bare monoclinic HfO2(-111), surface O atom (bonded to 3 Hf, and to Ta of the adsorbate; 1.0 Å below the adsorbate-free surface's top heavy atom; one of 2 alike) beside reacted TaF5 (split into F4Ta (on Hf and O) and F (on Hf)), coverage 0.76 per nm² by r2SCAN+rVV10 (remark: other products may be lower) -> shortest O–Hf bond length 2.11 Å, length of the longest oxygen–hafnium bond 2.20 Å, O–Ta bond length to the adsorbate 2.54 Å